Task: estimate the r²SCAN result for orthorhombic CoNi2 [Immm].
Answer: ρλ along the worst axis 9.26 ×10⁻¹⁶ Ω m² and transport spin polarization 52 %

Task: estimate the r²SCAN result for orthorhombic Nb3Ni [Cmmm].
Answer: ρλ along the worst axis 11.1 ×10⁻¹⁶ Ω m²

Q: What does r2SCAN+rVV10 give for BiSbP [P-1]?
A: The ρλ along the worst axis is 91.3 ×10⁻¹⁶ Ω m².

Q: What does r²SCAN give for tetragonal V2CrNi [P4/mmm]?
A: The ρλ along the worst axis is 17.4 ×10⁻¹⁶ Ω m² and the transport spin polarization is 1 %.

Q: What does r2SCAN+rVV10 give for hexagonal BaGaBi [P63mc]?
A: The ρλ along the worst axis is 281 ×10⁻¹⁶ Ω m².

Q: What does r²SCAN give for orthorhombic Ni2InP [Pmmn]?
A: The ρλ along the worst axis is 21.8 ×10⁻¹⁶ Ω m².

Q: What does r2SCAN+rVV10 give for CrTeI [Pmmn]?
A: The ρλ along the worst axis is 869 ×10⁻¹⁶ Ω m² and the transport spin polarization is 51 %.

Q: What does r²SCAN give for tetragonal Ca2TaPt3Ge4 [P-4m2]?
A: The ρλ along the worst axis is 110 ×10⁻¹⁶ Ω m².

Q: What does r2SCAN+rVV10 give for Ga2GeSb [I-42d]?
A: The ρλ along the worst axis is 16.1 ×10⁻¹⁶ Ω m².

Q: What does r²SCAN give for tetragonal Pt9In2Bi [P4/mmm]?
A: The ρλ along the worst axis is 28.4 ×10⁻¹⁶ Ω m².

Q: What does r²SCAN give for tetragonal Y5SiS4 [I4/m]?
A: The ρλ along the worst axis is 18.2 ×10⁻¹⁶ Ω m².

Q: What does r²SCAN give for orthorhombic AuAs2 [Pnnm]?
A: The ρλ along the worst axis is 15.2 ×10⁻¹⁶ Ω m².